First-principles data

hexagonal Pt2Ge in P63/mmc, 4.5 GPa; optB86b-vdW; near-Fermi-level density of states (DOS, window half-width ≈ 0.2 eV): 0.582 states/eV per atom
Mo6InSe8 Chevrel phase, (0001)-plane biaxial strain: +2%; GFN1-xTB (tight binding); near-Fermi-level density of states (DOS, window half-width ≈ 0.4 eV): 0.793 states/eV per atom; E(ε) − E(0): 7.495 meV per atom; mean biaxial stress (tension positive): 2.470 GPa
PtNiGeSi in Pmn21, +0.8% biaxial strain in the (100) plane; DFT-PBE; unit-cell parameter a: 3.533 Å; lattice parameter b: 5.555 Å; c-axis lattice parameter: 6.022 Å; density: 9.962 g/cm³; average nearest-neighbour interatomic distance: 2.398 Å; shortest Ni nearest-neighbour distance: 2.438 Å
hexagonal Pd3Ni3GeSi2 in P-6, biaxially strained by +1.5% in the (0001) plane, cell otherwise fixed; PBE+rVV10L; near-Fermi-level density of states (DOS, window half-width ≈ 0.2 eV): 0.278 states/eV per atom
cubic CuIn in Pm-3m; r2SCAN+D3(BJ) (remark: doubtful); Fermi-surface average of vF: 11.89 10⁵ m/s
Pd4Se in P-421c, +1.5% uniaxial strain along [001]; DFT-r2SCAN; mean ε_trans: -0.605 %
monoclinic AlB3N3P in Cm, (001)-plane biaxial strain: +2%; DFT-PBEsol (remark: doubtful); average electron effective mass: 0.84 m_e
WS2, free-standing 2D crystal, both in-plane lattice constants changed by +1.5%; DFT-HSE06; CBM depth below vacuum: 3.9 eV